DFT results

PET-OMat-S (machine-learned potential) gives MnIr2Al [P4/mmm] a ΔE_f of -0.60 eV/atom.